Computed values

Q: What does DFT-HSE06 give for Ga₃AlAs₃Sb [P3m1] (ε_biax = +2.4% in the (10-10) plane) (remark: doubtful: the step to a band edge, which was taken from another method's bands, may not hold here)?
A: The calculated energy gap is 0.0 eV.

Q: What does r2SCAN+D3(BJ) give for LaAgTa₂O₇ [I-4m2] (ε = -3% along [110], all other strain components zero)?
A: The calculated energy gap is 1.5 eV.

Task: estimate the DFT-HSE06 result for LuAlO₃ [R3m].
Answer: calculated energy gap 5.3 eV

Task: estimate the GW (G0W0@PBE) result for Al₃InN₄ [P-43m] (P = 4.5 GPa).
Answer: calculated energy gap 3.8 eV

Task: estimate the DFT-HSE06 result for a sheet of VTe2 (+3% biaxial strain in its plane).
Answer: calculated energy gap 0.0 eV

Task: estimate the DFT-PBEsol result for Ge₅Si [P-3m1] (ε_biax = -3% in the (0001) plane).
Answer: calculated energy gap 0.0 eV

Q: What does WC give for cubic CsPbF3 [Pm-3m]?
A: The calculated energy gap is 2.8 eV.

Q: What does PBE0@PBE give for YAl₅N₆ [P-3m1] (P = 8 GPa)?
A: The calculated energy gap is 2.0 eV.

Experiment gives unstrained CaF2 (fluorite, Fm-3m) a band gap of 12.2 eV (low temperature).
Task: estimate the GW (G0W0@PBE) result for fluorite CaF₂ (uniaxial strain ε = +0.5% along [001]).
Answer: calculated energy gap 10.4 eV

As measured, Zn2In2O5 (phase not stated) has a band gap of 2.9 eV (3.6e+20 carriers per cm³).
Q: What does DFT-PBE give for Zn2In2O5 [P63/mmc]?
A: The calculated energy gap is 0.8 eV.

Task: estimate the HSE06@PBE result for a 2D form of CdSeMoO₆ (+1.5% in-plane biaxial strain).
Answer: calculated energy gap 5.0 eV

Task: estimate the DFT-PBEsol result for Ga₂InBN₄ [Pm].
Answer: calculated energy gap 1.3 eV

Task: estimate the revPBE result for layered LiCoO₂ [R-3m].
Answer: calculated energy gap 1.0 eV

Q: What does DFT-PBEsol give for MoTiTe₄ [P4/mmm] (+1.5% equibiaxial strain in (001), other strain components zero)?
A: The calculated energy gap is 0.0 eV.

Q: What does B3PW91 give for SiGe₃ [P-6m2] (uniaxial strain ε = -1% along [1-100])?
A: The calculated energy gap is 1.1 eV.

Task: estimate the DFT-r2SCAN result for Zn3SSe2 [I-4m2].
Answer: calculated energy gap 2.1 eV